1. monoclinic HfO2, O_i-Si_Hf associate, charge +1, spin 1/2, about C1 symmetry, nucleus: Hf with 7 O at 2.05 to 2.21 Å, 2.98 Å from the atom with the most spin: DD-PBE0 on HSE06 geometries (remark: the isotropic part lacks core polarization) ¹⁷⁷Hf isotropic hyperfine parameter a_iso 7.55 MHz, ¹⁷⁷Hf anisotropic hyperfine parameter b (A∥ = a + 2b) 1.71 MHz